First-principles data

crystal; symmetry; theory; result
EuI4Mn; P2/m, #10; r2SCAN+U+rVV10 shifted to the HSE06 gap; "long-wavelength refractive index 2.00; ε∞ 3.99; refractive index at a wavelength of 589 nm 2.08; birefringence Δn at long wavelengths 0.075; double refraction for 589 nm light 0.128; threshold energy for direct absorption of 1 per micrometer 2.60 eV"
Be2CdSe3; Fdd2, #43; r2SCAN shifted to the HSE06 gap; "long-wavelength refractive index 2.42; ε∞ 5.85; refractive index at a wavelength of 589 nm 2.54; birefringence Δn at long wavelengths 0.045; double refraction for 589 nm light 0.056; Abbe number Vd 17"
Am3CmZr4O14; R-3m, #166; r2SCAN shifted to the HSE06 gap; "long-wavelength refractive index 2.06; ε∞ 4.23; refractive index at a wavelength of 589 nm 2.11; birefringence Δn at long wavelengths 0.040; double refraction for 589 nm light 0.059; Abbe number Vd 25"
BrPSe2Sr4; P2/m, #10; r2SCAN+rVV10 shifted to the HSE06 gap; "long-wavelength refractive index 2.28; ε∞ 5.20; refractive index at a wavelength of 589 nm 2.53; birefringence Δn at long wavelengths 0.041; double refraction for 589 nm light 0.135; threshold energy for direct absorption of 1 per micrometer 1.78 eV"